Simulation summary

Compound	Space group	Case	Method	Result
Ga3PAsSb	P3m1	-	PBEsol	lattice constant a 4.056 Å; lattice constant c 9.969 Å
TiTa2NbC4	P2/m	-	PBEsol	lattice constant a 5.398 Å; lattice constant b 3.121 Å; lattice constant c 5.404 Å; β of the conventional cell 109.4 °
NbRu2Ti	Fm-3m	-	PBEsol	lattice constant a 6.187 Å; density 9.619 g/cm³; mean distance to the nearest neighbour 2.679 Å; shortest distance between two atoms 2.679 Å
Cd8Zn3HgS2Se10	P1	point defect Sb(Se) (site 4 of 10), 1 out of 10	PBE	lattice constant a 8.210 Å; lattice constant b 8.448 Å; lattice constant c 11.21 Å; mean distance from the doped site to its 4 nearest neighbours 2.701 Å; change in volume per atom 1.651 %
ZnGa2O4 spinel	-	point defect N(O), 6.25% N substitution	PBE	lattice constant a 8.475 Å; mean distance from the doped site to its 4 nearest neighbours 2.007 Å; change in volume per atom 0.391 %
NbWSe2Te2	P3m1	-	rev-vdW-DF2	lattice constant a 3.489 Å; lattice constant c 13.43 Å
zinc-blende SiGe	F-43m	-	PBE	lattice constant a 5.599 Å
Ta2VC3	C2/m	point defect Mo(Ta), 1 out of 10	PBEsol	lattice constant a 5.326 Å; lattice constant b 9.203 Å; lattice constant c 3.077 Å; mean distance from the doped site to its 6 nearest neighbours 2.190 Å; change in volume per atom -0.447 %